Calculated properties

According to transition-state theory on rev-vdW-DF2//r2SCAN+rVV10, the reaction [C6H8]H* + RuO4 → [C6H8]ORuO2(OH)* at a full inhibitor layer of 1-hexyne (bound by BuCCH → C6H9* + ½ H2; 6.3 per nm²) on bare Ru(0001) (1.57 nm² cell, gas at 10 Pa) (remark: not checked against measurements; an unconfirmed saddle; the adsorbed precursor is ionized, so this holds only at about one per cell; with estimated vibrations) has a log10(net TOF / s⁻¹) at 150 °C, without competing reactions of -6.4, a log10(net TOF / s⁻¹) at 250 °C, without competing reactions of -5.3 and a log10(net TOF / s⁻¹) at 350 °C, without competing reactions of -4.6.
At the rev-vdW-DF2//r2SCAN+rVV10 level, the reaction Ru(EtCp)2 → C14H17Ru* + H* (by C-H scission; Ru(EtCp)2 = bis(ethylcyclopentadienyl)ruthenium) at a full inhibitor layer of 1,2,4-triazole (bound by triazole → C2H2N3* + ½ H2; 5.4 per nm²) on bare Cu(111) (1.48 nm² cell) (remark: not checked against measurements; the inhibitors move aside, over an unknown barrier) shows a ΔEr for forming the adsorbed products from the non-interacting reactants of 0.72 eV.
According to HSE06-D3(BJ)//r2SCAN+rVV10, the reaction O-[C4H12NSi]* + MoCl5 → O-MoCl4* + [C4H12NSi]Cl at a full inhibitor layer of bis(dimethylamino)dimethylsilane (bound by SiMe2(NMe2)2 + H* → SiC4H12N* + C2H7N; 1.7 per nm²), less one molecule per cell, on amorphous HfO2 with 6.7 OH/nm² (1.19 nm² cell) (remark: not checked against measurements; its electronic state is in doubt; one patch of a glass that a learned potential made) has a ΔE‡ (from the adsorbed state) of 0.81 eV.
At the transition-state theory on optB88-vdW//r2SCAN+rVV10 level, the reaction Y(MeCp)3 → C18H20Y* + H* (by C-H scission; Y(MeCp)3 = tris(methylcyclopentadienyl)yttrium) at a full inhibitor layer of aniline (bound by aniline → C6H6N* + ½ H2; 2.7 per nm²), less one molecule per cell, on bare W(110) (1.48 nm² cell, gas at 10 Pa) (remark: not checked against measurements; an unconfirmed saddle; with estimated vibrations) shows an Arrhenius activation energy for reaction from the adsorbed state (250 °C) of 0.49 eV, a log10 k_fwd (k_fwd in s⁻¹, adsorbed reactant) at 250 °C of 8.4, a log10(k_rev/s⁻¹) at 250 °C of 5.7 and a log10 of the reaction probability at 250 °C of 0.0.
According to optB88-vdW//r2SCAN+rVV10, the reaction Ru(cymene)(chd·H)* + H2 → RuH(cymene)(chd·H)* + H* (with that H on an atom that held the fragment) on a-SiO2 (4.1 OH nm⁻²) bearing O-Ru(cymene)(chd·H)* from O-H* + Ru(cymene)(chd) → O-Ru(cymene)(chd·H)* (1.45 nm² cell) (remark: not checked against measurements; a product has no bond to the surface, and might desorb; one patch of a glass that a learned potential made; other bonds change too; the precursor's own reaction is doubtful; the slab has a lower form) has a ΔEr for forming the adsorbed products from the non-interacting reactants of -0.60 eV.
At the rev-vdW-DF2//r2SCAN+rVV10 level, an inhibitor layer of iodoethane (bound by EtI → C2H5* + I*) on clean TiN(100) surface (1.78 nm² cell) (remark: r2SCAN+rVV10 missed its lab check on layers' densities and losses; its electronic state is in doubt) shows a stepwise reaction energy per added molecule for a coverage increase from 0 to 0.6 molecules/nm² of -1.77 eV.